formula & symmetry & case & theory & remark & CBM depth below vacuum [eV] \\
\hline
lithium hexahydridoplatinate(IV) & Fm$\bar{3}$m & (111)-oriented surface, slab thickness = 15.3 Å & DFT-r2SCAN & - & 2.88 \\
SnZnSeTe & - & neutral tin on the zinc site ($\mathrm{Sn_{Zn}}$) in a sheet, 36-site supercell & DFT-r2SCAN & doubtful & 4.67 \\
SbSeCl & C2/m & two-dimensional (2D) nanosheet, 1-layer-thick film & HISS & - & 4.68 \\
HfZrSe$_2$Te$_2$ & Pm & two-dimensional (2D) nanosheet, 2 monolayers & MVS & - & 5.06 \\
LaBrI$_2$ & P2$_1$/m & (001)-oriented surface, slab thickness = 15.0 Å & SOGGA & - & 3.89 \\
K$_4$BeP$_2$ & R$\bar{3}$m & (11$\bar{2}$0)-oriented surface, slab thickness = 8.3 Å & DFT-PBEsol & - & 2.38 \\
VPtSe4 & - & P substituting for Se (site 3 of 4) in a sheet, 12.5% P & DFT-r2SCAN & - & 4.87 \\
RbBS$_3$ & P2$_1$/c & (001)-oriented surface, slab thickness = 11.2 Å & DFT-r2SCAN & - & 2.60 \\
SrCuAs & P63/mmc & (11-20) surface, 4.2 Å film & WC & - & 2.03 \\
Ba2HgSbBi & Cmc21 & (100) surface, 7.4 Å film & SG4 & - & 2.84 \\
Ba$_4$N$_2$HBr & R$\bar{3}$m & (11$\bar{2}$0)-oriented surface, slab thickness = 6.0 Å & DFT-PBEsol & - & 1.67 \\
InAl$_3$P$_3$As & Cm & (010)-oriented surface, slab thickness = 6.0 Å & DFT-r2SCAN & - & 4.86 \\
KNaPdSe$_2$ & Cmc2$_1$ & (110)-oriented surface, slab thickness = 7.1 Å & DFT-HSE06 & - & 2.92 \\
Ga$_2$PBi & I$\bar{4}$2d & (110)-oriented surface, slab thickness = 4.2 Å & MGGAC & - & 3.50 \\
TiVO$_4$ & C222$_1$ & (110)-oriented surface, slab thickness = 13.8 Å & r2SCAN+D3(BJ) & - & 5.14 \\
Sn$_3$S$_4$Se$_2$ & - & neutral sulfur on the selenium site ($\mathrm{S_{Se}}$) in a sheet, 36-site supercell & DFT-r2SCAN & doubtful & 5.11 \\